First-principles data

NiSi3 in R-3m, #166 / r2SCAN / V/N: 14.9 Å³ per atom
ZrTi2Mn3 in R3m / r2SCAN / V/N: 16.3 Å³ per atom